We ran r2SCAN+D3(BJ) on AlTe (space group R-3m) (remark: without LO-TO splitting) and found that its highest optical phonon frequency at Γ is 445 1/cm.

We ran PET-MAD-S 1.6 (machine-learned potential) on LaIrZn (space group P-6m2) (remark: without LO-TO splitting) and found that its highest optical phonon frequency at Γ is 198 1/cm.

We ran hybrid DFT (HSE06) on Y4AsBiSb2 (space group Cmmm) (remark: without LO-TO splitting) and found that its highest optical phonon frequency at Γ is 193 1/cm.

When Ti5CN4 (space group P-6m2) is calculated with DFT-PBEsol (remark: without LO-TO splitting), the highest optical phonon frequency at Γ is 651 1/cm.

When Ba2RuCuN (space group P4/mmm) is calculated with DFT-PBEsol (remark: without LO-TO splitting), the highest optical phonon frequency at Γ is 731 1/cm.

When CdHg3Te4 (space group R3m) (at 1 GPa) is calculated with PET-MAD-S 1.6 (machine-learned potential) (remark: without LO-TO splitting), the highest optical phonon frequency at Γ is 152 1/cm.

We ran DFT (r2SCAN) on ordered Ge1.5Si1.5C (space group Pmm2) (P = 4.5 GPa) (remark: without LO-TO splitting) and found that its highest optical phonon frequency at Γ is 656 1/cm.

When AuSn2Sb (space group R-3m) is calculated with PET-OMAD-S (machine-learned potential) (remark: without LO-TO splitting), the highest optical phonon frequency at Γ is 123 1/cm.